{"formula": "Na5PO4Te", "sg": "No. 129", "xc": "GGA-PBEsol", "softest optical mode frequency at q = 0 (negative if unstable) [cm^-1]": 28.12, "orientationally averaged electronic relative permittivity εr,∞": 2.988, "orientationally averaged refractive index in the long-wavelength limit": 1.729, "birefringence (ne − no)": -0.013}
{"formula": "VFeCoGe", "sg": "No. 99", "xc": "MACE-MPA-0 (machine-learned potential)", "softest optical mode frequency at q = 0 (negative if unstable) [cm^-1]": 123.8}
{"formula": "Ge2SnTe4", "sg": "No. 12", "xc": "PET-MAD-S 1.6 (machine-learned potential)", "softest optical mode frequency at q = 0 (negative if unstable) [cm^-1]": 37.67}
{"formula": "Ti2Pd7", "sg": "No. 12", "xc": "MACE-MPA-0 (machine-learned potential)", "softest optical mode frequency at q = 0 (negative if unstable) [cm^-1]": -99.94}